At the r2SCAN+U+rVV10 level, MnReBr$_6$ in Imm2 shows an average volume per atom of 28.8 Å3/atom.
At the DFT (r2SCAN) level, Ba$_4$PbBi$_2$ in I$\bar{4}$2d shows an average volume per atom of 44.0 Å3/atom.
According to DFT (r2SCAN), ScMg$_2$Al in Fm$\bar{3}$m has an average volume per atom of 20.1 Å3/atom.
According to HSEsol, FrTaCl$_6$ in P6$_3$mc has an average volume per atom of 35.7 Å3/atom.